Compound & Case & Theory & Remark & Thermodynamic transition level ε(-1/-2) relative to the 4H-SiC valence band maximum [eV] \\
\hline
C vacancy near the interface of SiO₂ on the (11-20) face of 4H-SiC & 2.3 Å into the 4H-SiC from interface 1, at a site bonded to 4 Si & HISS & one site in one model; involves a charge that breaks a bond of the interface's own; the same calculation in HSE06 missed its lab check & 3.58 \\